Simulation summary

[r²SCAN+rVV10 shifted to the HSE06 gap] monoclinic K2SmTe4Tm in P2/m: refractive index at 589 nm normal to the ab plane = 2.59, refractive index along the a axis at 589 nm = 2.93, real part of the refractive index for E ∥ b at 589 nm = 2.93
[r²SCAN+rVV10 shifted to the HSE06 gap] tetragonal Cl5FRb2Ti in I4mm: ordinary-ray index of refraction at a wavelength of 589 nm = 1.90, n_c(589 nm) = 1.81
[r²SCAN+rVV10 shifted to the HSE06 gap] monoclinic Cs2NpS4Sn in P2/m: refractive index at 31° from [001] at a wavelength of 589 nm = 2.45, real part of the refractive index for E ∥ b at 589 nm = 2.64, principal refractive index at 589 nm (15° from a) = 2.75
[r²SCAN+rVV10 shifted to the HSE06 gap] triclinic C20H18N4NiO6 in P-1: refractive index at 47° from [001] at a wavelength of 589 nm = 1.60, principal refractive index at 589 nm (20° from b) = 1.88, refractive index at 43° from [001] at a wavelength of 589 nm = 2.03